At the LDA level, Ag5La [P6/mmm] shows a bulk modulus K of 106 GPa.
At the r²SCAN level, Al7Ga8ScMnMg7O32 [P1] (remark: the magnetic order is undecided) shows a maximum local moment m_max of 3.93 μ_B.
According to r²SCAN, Rh15OsAs8 [P-42m] has a bulk modulus K of 213 GPa.
According to r²SCAN, AgCu2O4 [C2/m] has a formation enthalpy of -0.42 eV/atom.
At the r²SCAN level, sulvanite copper niobium sulfide(111) [P-43m] (remark: may be polar) shows a surface energy σ of 0.68 J/m².
At the a learned potential, on slabs that it relaxed and DFT didn't level, NaLaTi2Bi2O2 [P4/nmm] shows an average surface energy of the equilibrium crystal shape from slabs relaxed with a machine-learned potential rather than DFT of 0.56 J/m², a surface area share of the dominant form in the equilibrium morphology (slabs relaxed by ML potential, not DFT) of 60 %, an equilibrium morphology flatness from MLFF-optimised slabs without DFT re-optimisation of 3.46, an equilibrium morphology elongation (slabs optimised with an ML potential, not with DFT) of 1 and an ECS sphericity from MLFF-relaxed slabs without DFT relaxation of 0.72.
At the r²SCAN+rVV10 level, ordered CdSe0.25S0.75 [Pm-3m] shows a bulk modulus K of 83 GPa.
According to learned potential, on a structure that it relaxed and DFT didn't, GaFeIr2(110) [Fm-3m] has a MLIP adsorption energy of H (MLIP-relaxed structure, no DFT relaxation) of -0.70 eV.